optB88-vdW//rev-vdW-DF2 run on Ni(CH2CHCH2)Cp adsorbed on Ni/Si-terminated NiSi(111) precovered with 1.7 CH2CHCH2 per nm², 1.16 nm² cell (remark: the same calculation in rev-vdW-DF2 missed its lab check on clean surfaces) finished: formation energy from gas-phase (allyl)(cyclopentadienyl)nickel = -2.01 eV
r2SCAN ΔSCF on r2SCAN+rVV10 geometries run on dried amorphous SiO2, with strained, exposed Si and 1.4 free OH per nm², N atom (bonded to 2 C and Zr; one of 3 alike) of intact adsorbed Zr(NEtMe)4, coverage 0.69 per nm² (remark: its lab check passed, but had no case like this; one small patch, and a learned potential made the glass; the surface is metastable, as it has a lower form; at best metastable, as a reacted form is lower) finished: binding energy Eb of the nitrogen 1s level with respect to the vacuum level of the surface without adsorbates (calibrated to one measured line) = 403.21 eV
HSE06 on r2SCAN geometries run on amorphous 2:1:1 indium-gallium-zinc oxide, Ga atom (bonded to 4 O at 1.80 to 1.90 Å), quenched structure 8, no defects (remark: such values missed their lab check; a learned potential made the glass) finished: ⁷¹Ga C_Q = 23.4 MHz
r2SCAN+rVV10 run on antiparallel bilayer of GaSe-type GaTe with its upper layer shifted 5/6 of the cell's long diagonal from AbbA AccA stacking, sites lettered from the bottom, anions in capitals, AbbA BaaB is at 1/3 (remark: not checked against measurements) finished: energy difference from the AbbA BaaB stacking = 52.85 meV per unit cell, van der Waals gap (distance between facing atomic planes) = 4.011 Å
transition-state theory on r2SCAN+rVV10 run on (110)-oriented NiAl with a clean surface, etch step CHF3(g) → CHF (on 1 Ni) + 2 F (each on 1 Al) (CHF3 breaking its C-F bond), 0.92 nm² surface cell (remark: not checked against measurements; its electronic state is in doubt) finished: log10(rate/s⁻¹) per free site, from the gas at 1 Torr and 25 °C = -10.0, log10(rate/s⁻¹) per free site, from the gas at 1 Torr and 250 °C = -4.0, log10(rate/s⁻¹) per free site, from the gas at 1 Torr and 600 °C = -0.5, log10 of the rate coefficient in s⁻¹ for crossing the activation barrier from the adsorbed state, 25 °C = -2.6, log10 of the rate coefficient in s⁻¹ for crossing the activation barrier from the adsorbed state, 250 °C = 4.3
HSE06 run on hexagonal lanthanum oxide [P-3m1, no. 164], substitutional N impurity at the O site neighboring a La-site vacancy, charge -3, spin 1/2, on the O site with 6 La at a mean 2.73 Å, about C1 symmetry, nucleus: O with 4 La at 2.36 to 2.44 Å, 4.72 Å from the atom with the most spin finished: principal component of A(¹⁷O) with the smallest absolute value = -6.28 MHz, intermediate-magnitude principal value of the ¹⁷O hyperfine tensor = -6.31 MHz, largest-magnitude principal value of the ¹⁷O hyperfine tensor = -16.3 MHz, core spin-polarisation contribution to A_iso(¹⁷O) = 2.68 MHz
r²SCAN run on diamond cubic silicon, substitutional As neighboring substitutional Te, minimum-energy configuration at every charge state (remark: the pair may not be bound) finished: P_min (q = +2, EF at VBM), lowest principal value of the elastic dipole tensor Pij (P > 0 for expansion) = 8.0 eV, elastic dipole P_mid (intermediate eigenvalue, positive for outward expansion of the crystal), charge +2, EF = VBM = 8.0 eV, maximum principal elastic dipole, charge +2, EF − E_VBM = 0 (positive for expansion) = 16.1 eV
r2SCAN on HSE06 geometries run on ordered Hf0.5Zr0.5O2 [Pc, no. 7], substitutional C impurity at the O site neighboring a substitutional Sc impurity at the Hf site, polar orthorhombic phase, Hf and Zr in alternate (001) planes, charge 0, spin 1/2, on the O site with 2 Hf and 1 Zr at a mean 2.11 Å, about C1 symmetry, nucleus: O with 2 Hf at 2.10 to 2.22 Å and 2 Zr at 2.12 to 2.34 Å, 4.64 Å from the atom with the most spin (remark: this charge is never the stable one) finished: e²qQ/h for ¹⁷O = -1.34 MHz, spin density integrated over the atom's Voronoi cell = 0.010 electrons
PBEsol run on Ti substituting for Al at the coincidence interface of Al3Sc(111) with Ti-terminated TiN(111), 0.87 nm² of interface per solute atom, surface cell ratio 1:4, relative rotation 0°, residual TiN strain -3.4% / -3.4% (remark: not checked against measurements; an idealized interface, with no sites tried inside the TiN) finished: segregation energy at the most stable site, relative to a substitutional site in bulk Al3Sc (negative = favorable segregation) = 0.00 eV
HSE06 run on slab of Al0.25Ga0.75N with SiO2-covered polar faces, Al atom (bonded to 4 N at 1.89 to 1.92 Å; 5.6 Å from the defect's centre; 3.9 Å into the Al0.25Ga0.75N from the interface at the N face (000-1) of Al0.25Ga0.75N) at interstitial H (charge +1; 5.1 Å into the Al0.25Ga0.75N from the interface at the N face (000-1) of Al0.25Ga0.75N) in a stack (remark: one small model of the interface) finished: q_IAO(Al) in the ground state = 1.08 e
rev-vdW-DF2 run on N/ScSi(010) (Sc-terminated surface), axes c < a < b, the most weakly bound atom of an adsorbed layer of 10.3 N atoms/nm² (6 per cell), with the others left on the surface, most stable site finished: Δz of N from the topmost clean-surface atoms (positive outward) = 0.73 Å, shortest N–Si distance = 1.78 Å, shortest N–Sc distance = 2.26 Å, distance d_N–N to the nearest neighbouring N of the overlayer = 2.80 Å, QTAIM charge of N = -2.08 e
r²SCAN run on Cl on O's site in amorphous Ga2O3, at an O site originally bonded to Ga at 1.83 Å, Ga at 1.91 Å, Ga at 1.92 Å (remark: a learned potential made the glass; not checked against measurements; one site in one model; may include the glass's own relaxation) finished: Fermi level, counted upwards from the conduction band minimum, at which the ion takes two electrons and parts into a neutral O vacancy and a distant ion (charge +1) = 0.04 eV
r2SCAN on HSE06 geometries run on rutile tin dioxide [P4_2/mnm, no. 136], substitutional Rh impurity at the Sn site, charge 0, spin 1/2, about D2h symmetry, nucleus: Sn with 6 O at 2.06 to 2.07 Å, 3.18 Å from the atom with the most spin, mean of 2 alike finished: spin density integrated over the atom's Voronoi cell = -0.001 electrons
harmonic transition-state theory on optB88-vdW//rev-vdW-DF2 run on the reaction Al(CH3CH(CH2)CH3)2(EtCp)* → Al(CH3CH(CH2)CH3)(EtCp)* + CH3CH(CH2)CH3* on Al-terminated Ni2Al3(10-11) (remark: the same calculation in rev-vdW-DF2 missed its lab check on barriers; an adsorbate's ring lies on the surface, and has nearly left its metal; the barrier may be too low, as DFT didn't follow the whole path) finished: log10 of the forward rate constant in s⁻¹ at 200 °C = 5.0, log10 of the forward rate constant in s⁻¹ at 300 °C = 6.3, log10 of the forward rate constant in s⁻¹ at 400 °C = 7.2, log10 of the site-normalized backward rate constant in s⁻¹ at unit coverages, 300 °C = 1.3
B3LYP-D4/C-PCM run on the first intermediate in the aqueous cleavage of the Ge-N bond of GeF3-NH2 (a cluster model of the oxidised surface of a nitride of Ge) by HCl, 3 further explicit waters, etchant at 1 mol/L, its parts already together, associative path; at this point: adduct finished: length of the Ge–N bond to the leaving group = 1.853 Å, interatomic distance between Ge and Cl in the new bond = 2.188 Å, angle between the newly bound group and the leaving group at the reaction center = 127 degrees
r2SCAN on HSE06 geometries run on cubic diamond (carbon), substitutional Zr, charge +1, spin 1/2, about Cs symmetry, nucleus: C with 4 C at 1.51 to 1.55 Å, 2.19 Å from the atom with the most spin, mean of 2 alike (remark: in a test radical the isotropic part was over 25% off the all-electron value) finished: ¹³C isotropic hyperfine parameter a_iso = 5.78 MHz, anisotropic ¹³C HFC A_aniso (A∥ = A_iso + 2A_aniso) = 2.19 MHz